DFT results

formula; space group; case; functional; remark; Hf-177 isotropic HFCC [MHz]; ¹⁷⁷Hf anisotropic hyperfine parameter b (A∥ = a + 2b) [MHz]
HfO2; Pca21; C on O's site next to Mg on Hf's site, charge +1, spin 1/2, on the O site with 3 Hf at a mean 2.10 Å, about C1 symmetry, nucleus: Hf with 6 O at 2.10 to 2.26 Å and 1 C at 2.26 Å, 2.26 Å from the atom with the most spin; HSE; "the electron may be partly the host's own; the isotropic part lacks core polarization"; -9.04; 4.58
HfZrO4; Pc; Zn on Hf's site, polar orthorhombic phase, Hf and Zr in alternate (001) planes, charge -1, spin 1/2, about C1 symmetry, nucleus: Hf with 7 O at 2.03 to 2.27 Å, 4.69 Å from the atom with the most spin; HSE; "this charge is never the stable one; the isotropic part lacks core polarization"; 3.19; 0.92
HfSiO4; I41/amd; Ni on Hf's site, charge -2, spin 1, about C2v symmetry, nucleus: Hf with 8 O at 2.06 to 2.31 Å, 3.43 Å from the atom with the most spin, mean of 2 alike; DD-PBE0 on HSE06 geometries; "hardly checked against measurements for such a metal; the isotropic part lacks core polarization"; -1.08; 0.09
A-type La₂O₃; -; Hᵢ-Hf_La associate, charge -1, spin 1/2, about Cs symmetry, nucleus: Hf with 5 O at 2.05 to 2.12 Å and 1 H at 2.10 Å, part of the defect, 4.13 Å from the atom with the most spin; DD-PBE0 on HSE06 geometries; "hardly checked against measurements for such a metal; a lower, rearranged state exists; the cell is far too small for this state; the isotropic part lacks core polarization"; 11.8; 0.34
monoclinic Ga₂O₃; -; Zn_Ga-Hf_Ga associate, charge +1, spin 1/2, on the Ga site with 4 O at a mean 1.84 Å and the Ga site with 6 O at a mean 2.00 Å, about C1 symmetry, nucleus: Hf with 6 O at 1.97 to 2.18 Å, part of the defect, 4.7 Å from the atom with the most spin; PBEsol on HSE06 geometries; the isotropic part lacks core polarization; -0.23; 0.14
cubic O₃Y₂; -; Hᵢ-Hf_Y associate, charge -1, spin 1/2, on the Y site with 6 O at a mean 2.28 Å, about C1 symmetry, nucleus: Hf with 6 O at 2.06 to 2.14 Å, part of the defect, 3.52 Å from the atom with the most spin; PBEsol on HSE06 geometries; "hardly checked against measurements for such a metal; the isotropic part lacks core polarization"; 22.4; 0.18
alpha-quartz SiO2; P3221; Hf on Si's site next to interstitial Na, charge 0, spin 1/2, about C1 symmetry, nucleus: Hf with 4 O at 1.95 to 2.03 Å, part of the defect and with the most spin; r2SCAN on HSE06 geometries; "hardly checked against measurements for such a metal; this charge is never the stable one; the orbital term is left out, and may be large; the isotropic part lacks core polarization"; 664; 4.47
wurtzite AlN; P63mc; Hf on Al's site next to Zr on Al's site, charge -1, spin 1/2, about Cs symmetry, nucleus: Hf with 5 N at 2.08 to 2.86 Å, part of the defect, 2.78 Å from the atom with the most spin; DD-PBE0 on HSE06 geometries; "hardly checked against measurements for such a metal; the isotropic part lacks core polarization"; 35.9; 13.7